* Mg3RhCu2(110) surface (space group P4/mmm, No. 123), film thickness 11.1 Å: r²SCAN (remark: doubtful) N(E) within ~0.2 eV of E_F 0.465 states/eV per atom
* Mg2YPd4Al(11-20) surface (space group R-3m, No. 166), film thickness 9.0 Å: GGA-PBEsol N(E) within ~0.2 eV of E_F 0.476 states/eV per atom
* Sc2ZrNiAu2Al3(010) surface (space group Amm2, No. 38), film thickness 18.7 Å: HSE N(E) within ~0.2 eV of E_F 0.429 states/eV per atom
* RhAu2Zn3(110) surface (space group P4/mmm, No. 123), film thickness 4.3 Å: GAM (remark: doubtful) N(E) within ~0.2 eV of E_F 0.540 states/eV per atom
* LaScPd2(110) surface (space group P4/mmm, No. 123), film thickness 9.5 Å: r²SCAN N(E) within ~0.2 eV of E_F 0.716 states/eV per atom
* GdPt2In(10-10) surface (space group P6_3/mmc, No. 194), film thickness 3.9 Å: r²SCAN N(E) within ~0.2 eV of E_F 0.546 states/eV per atom, highest spin moment of any atom 6.857 μB
* MgSc3In2, (10-10) film, approximately 9 Å thick, {211} in cubic notation, with aluminum replacing the outermost indium: HSE N(E) within ~0.2 eV of E_F 0.727 states/eV per atom
* NbVMo3 (space group Cmcm, No. 63): r2SCAN+rVV10 N(E) within ~0.2 eV of E_F 0.530 states/eV per atom
* UCuGa(10-10) surface (space group P6_3/mmc, No. 194), film thickness 4.0 Å: GGA-PBEsol N(E) within ~0.2 eV of E_F 1.859 states/eV per atom, spin polarisation near the Fermi level 36.82 %, highest spin moment of any atom 2.168 μB
* tetragonal Cs2AgF4(100) surface, film thickness 11.1 Å: LDA N(E) within ~0.2 eV of E_F 0.413 states/eV per atom
* Be4B(100) surface (space group P4/nmm, No. 129), film thickness 5.0 Å: r2SCAN+D3(BJ) N(E) within ~0.2 eV of E_F 0.224 states/eV per atom
* Pt5In(010) surface (space group Cmmm, No. 65), film thickness 6.0 Å: optB88-vdW (remark: doubtful) N(E) within ~0.2 eV of E_F 0.910 states/eV per atom
* Pd4Au5, (001) film, approximately 12 Å thick, {100} in cubic notation, with copper replacing the outermost gold: HSE12 N(E) within ~0.2 eV of E_F 0.242 states/eV per atom
* TiNiGeSi (space group Pmn21), (100) surface, 3.8 Å film: MS1 N(E) within ~0.2 eV of E_F 0.508 states/eV per atom
* Sr2IrGe(110) surface (space group Amm2, No. 38), film thickness 9.5 Å: BLYP N(E) within ~0.2 eV of E_F 0.578 states/eV per atom
* Y2IrGe (space group P2_1/m, No. 11): optPBE-vdW N(E) within ~0.2 eV of E_F 0.758 states/eV per atom